First-principles data

compound  space group  functional  calculated band gap [eV]  observed
cubic Na2Sn2W3O12  I213  HSE06 hybrid DFT  4.10  -
trigonal BeHfN2  P3m1  HSE06 hybrid DFT  3.09  -
tetragonal FeNi2Cu  P4/mmm  r2SCAN meta-GGA  0.00  -
orthorhombic In4Se3 (tetraindium triselenide)  Pnnm  HSE06 hybrid DFT  0.60  band gap 0.65 eV (approximate)